DFT results

TPSSh run on CaGeO8P2 [C2/m] finished: calculated band gap = 5.63 eV
DD-PBE0 run on ordered MgSe0.5Te0.5 [R3m] finished: calculated band gap = 3.04 eV
HSE12s run on AgPdScZn [Imm2] finished: calculated band gap = 0.00 eV
B3LYP run on O3W [P-421m], biaxially strained by -0.75% in the (001) plane finished: calculated band gap = 2.71 eV; vs measured: unstrained O3W (P21/c): band gap = 2.7 eV (indirect)